PBEsol on rescaled r²SCAN geometries run on Ru (P6₃/mmc), B_i-N_i defect pair, supercell: 96 sites, separation: 2.70 Å, shared host neighbors: 2, Ru neighbors: 6 for B, 6 for N (remark: not checked against measurements; may not be converged with the cell's size) finished: binding energy (positive if they attract) = -0.261 eV